Computed values

crystal; symmetry; system; method; electric field gradient Vzz at the B site [10²¹ V/m²]; EFG asymmetry parameter η at B; ¹¹B Qcc [MHz]; ¹¹B NQR frequency [MHz]
AcB2Ru2; Fddd; element: B; DFT-r2SCAN; -1.03; 0.82; 1.01; 0.56